DFT results

KAl(CO₃)₂ (space group R3̄), calculated at 600 K by r2SCAN meta-GGA -> κph 2.7 W m⁻¹ K⁻¹, phonon thermal conductivity of the isotopically pure crystal 2.7 W m⁻¹ K⁻¹, lattice thermal conductivity of a polycrystal with 100 nm grains 2.4 W m⁻¹ K⁻¹, lattice contribution to the thermal diffusivity 0.92 mm²/s, constant-volume heat capacity 2.97 MJ/(m³ K), specific-heat-weighted anharmonic phonon linewidth in percent of frequency 4.2
ZrNBr (space group Pmmn), at 300 K by r2SCAN+rVV10 -> a-axis lattice thermal conductivity 13 W m⁻¹ K⁻¹, phonon thermal conductivity along b 9.2 W m⁻¹ K⁻¹, c-axis lattice thermal conductivity 0.80 W m⁻¹ K⁻¹
Zr₂O(AsO₄)₂ (space group Cmce), calculated at 300 K by r2SCAN meta-GGA -> κph 3.4 W m⁻¹ K⁻¹, phonon thermal conductivity of the isotopically pure crystal 3.4 W m⁻¹ K⁻¹, lattice thermal conductivity of a polycrystal with 100 nm grains 2.8 W m⁻¹ K⁻¹, lattice contribution to the thermal diffusivity 1.6 mm²/s, constant-volume heat capacity 2.10 MJ/(m³ K), specific-heat-weighted anharmonic phonon linewidth in percent of frequency 2.9
ordered Hf₀.₇₅Zr₀.₂₅O₂ (space group P1), calculated at 600 K by r2SCAN meta-GGA -> κph 4.8 W m⁻¹ K⁻¹, phonon thermal conductivity of the isotopically pure crystal 4.8 W m⁻¹ K⁻¹, lattice thermal conductivity of a polycrystal with 100 nm grains 3.7 W m⁻¹ K⁻¹, lattice contribution to the thermal diffusivity 1.4 mm²/s, constant-volume heat capacity 3.42 MJ/(m³ K), specific-heat-weighted anharmonic phonon linewidth in percent of frequency 3.9
Sr₆CaSn(BO₃)₆ (space group R3̄), calculated at 300 K by r2SCAN meta-GGA -> a-axis lattice thermal conductivity 1.6 W m⁻¹ K⁻¹, phonon thermal conductivity along b 1.6 W m⁻¹ K⁻¹, c-axis lattice thermal conductivity 1.9 W m⁻¹ K⁻¹
Na₂MgGeO₄ (space group Pc), calculated at 600 K by r2SCAN meta-GGA -> a-axis lattice thermal conductivity 3.6 W m⁻¹ K⁻¹, phonon thermal conductivity along b 3.2 W m⁻¹ K⁻¹, c-axis lattice thermal conductivity 4.2 W m⁻¹ K⁻¹
Ga5P3Se2S (space group Pmm2), at 600 K by r2SCAN meta-GGA -> κph 7.5 W m⁻¹ K⁻¹, phonon thermal conductivity of the isotopically pure crystal 7.7 W m⁻¹ K⁻¹, lattice thermal conductivity of a polycrystal with 100 nm grains 4.4 W m⁻¹ K⁻¹, lattice contribution to the thermal diffusivity 4.1 mm²/s, constant-volume heat capacity 1.83 MJ/(m³ K), specific-heat-weighted anharmonic phonon linewidth in percent of frequency 1.8
MnPd₃O₈ (space group R3̄m), calculated at 600 K by r2SCAN meta-GGA -> a-axis lattice thermal conductivity 28 W m⁻¹ K⁻¹, phonon thermal conductivity along b 28 W m⁻¹ K⁻¹, c-axis lattice thermal conductivity 27 W m⁻¹ K⁻¹
Sc₂TiO₅ (space group Cmc2₁), calculated at 300 K by r2SCAN meta-GGA -> a-axis lattice thermal conductivity 9.5 W m⁻¹ K⁻¹, phonon thermal conductivity along b 7.7 W m⁻¹ K⁻¹, c-axis lattice thermal conductivity 9.3 W m⁻¹ K⁻¹
PtSnSe (space group Pca2₁), calculated at 600 K by r2SCAN meta-GGA -> a-axis lattice thermal conductivity 4.8 W m⁻¹ K⁻¹, phonon thermal conductivity along b 4.1 W m⁻¹ K⁻¹, c-axis lattice thermal conductivity 5.3 W m⁻¹ K⁻¹
hexagonal BN, calculated at 600 K by r2SCAN+rVV10 -> κph 130 W m⁻¹ K⁻¹, phonon thermal conductivity of the isotopically pure crystal 150 W m⁻¹ K⁻¹, lattice thermal conductivity of a polycrystal with 100 nm grains 92 W m⁻¹ K⁻¹, lattice contribution to the thermal diffusivity 40 mm²/s, constant-volume heat capacity 3.27 MJ/(m³ K), specific-heat-weighted anharmonic phonon linewidth in percent of frequency 0.82
La2Cu2O5 (space group C2/m), at 600 K by r2SCAN meta-GGA -> a-axis lattice thermal conductivity 2.7 W m⁻¹ K⁻¹, phonon thermal conductivity along b 3.2 W m⁻¹ K⁻¹, c-axis lattice thermal conductivity 2.5 W m⁻¹ K⁻¹
Sr₂VO₄Cl (space group Pbcm), calculated at 600 K by r2SCAN meta-GGA -> a-axis lattice thermal conductivity 1.1 W m⁻¹ K⁻¹, phonon thermal conductivity along b 1.4 W m⁻¹ K⁻¹, c-axis lattice thermal conductivity 1.3 W m⁻¹ K⁻¹
BaGa₂SiSe₆ (space group P1), calculated at 600 K by r2SCAN+rVV10 -> κph 0.51 W m⁻¹ K⁻¹, phonon thermal conductivity of the isotopically pure crystal 0.52 W m⁻¹ K⁻¹, lattice thermal conductivity of a polycrystal with 100 nm grains 0.47 W m⁻¹ K⁻¹, lattice contribution to the thermal diffusivity 0.33 mm²/s, constant-volume heat capacity 1.55 MJ/(m³ K), specific-heat-weighted anharmonic phonon linewidth in percent of frequency 4.8
UB₄O₈ (space group C2/c), calculated at 300 K by r2SCAN+U -> a-axis lattice thermal conductivity 12 W m⁻¹ K⁻¹, phonon thermal conductivity along b 12 W m⁻¹ K⁻¹, c-axis lattice thermal conductivity 12 W m⁻¹ K⁻¹
Sr2Ga2SiO7 (space group P21), at 300 K by r2SCAN meta-GGA -> κph 2.6 W m⁻¹ K⁻¹, phonon thermal conductivity of the isotopically pure crystal 2.6 W m⁻¹ K⁻¹, lattice thermal conductivity of a polycrystal with 100 nm grains 1.8 W m⁻¹ K⁻¹, lattice contribution to the thermal diffusivity 1.2 mm²/s, constant-volume heat capacity 2.18 MJ/(m³ K), specific-heat-weighted anharmonic phonon linewidth in percent of frequency 2.6
CsBe₄(BO₃)₃ (space group Pnma), calculated at 600 K by r2SCAN meta-GGA -> κph 2.5 W m⁻¹ K⁻¹, phonon thermal conductivity of the isotopically pure crystal 2.6 W m⁻¹ K⁻¹, lattice thermal conductivity of a polycrystal with 100 nm grains 2.3 W m⁻¹ K⁻¹, lattice contribution to the thermal diffusivity 0.81 mm²/s, constant-volume heat capacity 3.14 MJ/(m³ K), specific-heat-weighted anharmonic phonon linewidth in percent of frequency 2.3
La₂CuS₄ (space group P2₁/c), calculated at 300 K by r2SCAN meta-GGA -> a-axis lattice thermal conductivity 0.52 W m⁻¹ K⁻¹, phonon thermal conductivity along b 0.64 W m⁻¹ K⁻¹, c-axis lattice thermal conductivity 0.56 W m⁻¹ K⁻¹
PdSeO₃ (space group Pnma), calculated at 300 K by r2SCAN meta-GGA -> κph 6.8 W m⁻¹ K⁻¹, phonon thermal conductivity of the isotopically pure crystal 6.9 W m⁻¹ K⁻¹, lattice thermal conductivity of a polycrystal with 100 nm grains 4.5 W m⁻¹ K⁻¹, lattice contribution to the thermal diffusivity 3.0 mm²/s, constant-volume heat capacity 2.28 MJ/(m³ K), specific-heat-weighted anharmonic phonon linewidth in percent of frequency 1.7
NaI₃O₈ (space group P4̄), calculated at 300 K by r2SCAN meta-GGA -> a-axis lattice thermal conductivity 0.91 W m⁻¹ K⁻¹, phonon thermal conductivity along b 0.91 W m⁻¹ K⁻¹, c-axis lattice thermal conductivity 0.77 W m⁻¹ K⁻¹
VOF₃ (space group P2₁/c), calculated at 300 K by r2SCAN+rVV10 -> κph 2.3 W m⁻¹ K⁻¹, phonon thermal conductivity of the isotopically pure crystal 2.3 W m⁻¹ K⁻¹, lattice thermal conductivity of a polycrystal with 100 nm grains 2.1 W m⁻¹ K⁻¹, lattice contribution to the thermal diffusivity 0.87 mm²/s, constant-volume heat capacity 2.66 MJ/(m³ K), specific-heat-weighted anharmonic phonon linewidth in percent of frequency 3.2
Ca2BiMnO6 (space group Cmc21), at 300 K by r2SCAN+U -> κph 2.0 W m⁻¹ K⁻¹, phonon thermal conductivity of the isotopically pure crystal 2.0 W m⁻¹ K⁻¹, lattice thermal conductivity of a polycrystal with 100 nm grains 1.5 W m⁻¹ K⁻¹, lattice contribution to the thermal diffusivity 0.86 mm²/s, constant-volume heat capacity 2.27 MJ/(m³ K), specific-heat-weighted anharmonic phonon linewidth in percent of frequency 3.4
HoBi₂O₄I (space group P4/mmm), calculated at 600 K by r2SCAN meta-GGA -> κph 2.6 W m⁻¹ K⁻¹, phonon thermal conductivity of the isotopically pure crystal 2.6 W m⁻¹ K⁻¹, lattice thermal conductivity of a polycrystal with 100 nm grains 2.2 W m⁻¹ K⁻¹, lattice contribution to the thermal diffusivity 1.2 mm²/s, constant-volume heat capacity 2.17 MJ/(m³ K), specific-heat-weighted anharmonic phonon linewidth in percent of frequency 7.4
CoGeTe₃ (space group R3̄), calculated at 600 K by r2SCAN+rVV10 -> a-axis lattice thermal conductivity 7.1 W m⁻¹ K⁻¹, phonon thermal conductivity along b 7.1 W m⁻¹ K⁻¹, c-axis lattice thermal conductivity 0.82 W m⁻¹ K⁻¹
Ba₂CaCu₂ZnO₆ (space group P4/mmm), calculated at 300 K by r2SCAN meta-GGA -> a-axis lattice thermal conductivity 4.3 W m⁻¹ K⁻¹, phonon thermal conductivity along b 4.3 W m⁻¹ K⁻¹, c-axis lattice thermal conductivity 1.9 W m⁻¹ K⁻¹
Y₆IrO₁₂ (space group R3̄), calculated at 300 K by r2SCAN meta-GGA -> a-axis lattice thermal conductivity 5.0 W m⁻¹ K⁻¹, phonon thermal conductivity along b 5.0 W m⁻¹ K⁻¹, c-axis lattice thermal conductivity 6.4 W m⁻¹ K⁻¹
Sr2CrVO6 (space group Fm-3m), at 300 K by r2SCAN+U -> κph 9.1 W m⁻¹ K⁻¹, phonon thermal conductivity of the isotopically pure crystal 9.2 W m⁻¹ K⁻¹, lattice thermal conductivity of a polycrystal with 100 nm grains 6.8 W m⁻¹ K⁻¹, lattice contribution to the thermal diffusivity 3.2 mm²/s, constant-volume heat capacity 2.88 MJ/(m³ K), specific-heat-weighted anharmonic phonon linewidth in percent of frequency 2.2
YMoN₃ (space group Cmcm), calculated at 600 K by r2SCAN meta-GGA -> κph 6.9 W m⁻¹ K⁻¹, phonon thermal conductivity of the isotopically pure crystal 6.9 W m⁻¹ K⁻¹, lattice thermal conductivity of a polycrystal with 100 nm grains 5.1 W m⁻¹ K⁻¹, lattice contribution to the thermal diffusivity 2.5 mm²/s, constant-volume heat capacity 2.79 MJ/(m³ K), specific-heat-weighted anharmonic phonon linewidth in percent of frequency 3.1
Co2MnSe4 (space group C2/m), at 600 K by r2SCAN meta-GGA (remark: metallic, and in good metals electrons carry most of the heat; the lattice part leaves out scattering by electrons, so may be too high) -> a-axis lattice thermal conductivity 1.4 W m⁻¹ K⁻¹, phonon thermal conductivity along b 2.9 W m⁻¹ K⁻¹, c-axis lattice thermal conductivity 2.1 W m⁻¹ K⁻¹
Al₂O₃ (space group Pbcn), calculated at 600 K by r2SCAN meta-GGA -> a-axis lattice thermal conductivity 9.2 W m⁻¹ K⁻¹, phonon thermal conductivity along b 11 W m⁻¹ K⁻¹, c-axis lattice thermal conductivity 9.4 W m⁻¹ K⁻¹
AgFe(CO₃)₂ (space group R3̄), calculated at 600 K by r2SCAN+U -> a-axis lattice thermal conductivity 2.2 W m⁻¹ K⁻¹, phonon thermal conductivity along b 2.2 W m⁻¹ K⁻¹, c-axis lattice thermal conductivity 0.96 W m⁻¹ K⁻¹
Ca₂AlNbO₆ (space group P2₁/c), calculated at 600 K by r2SCAN meta-GGA -> a-axis lattice thermal conductivity 3.7 W m⁻¹ K⁻¹, phonon thermal conductivity along b 3.5 W m⁻¹ K⁻¹, c-axis lattice thermal conductivity 3.7 W m⁻¹ K⁻¹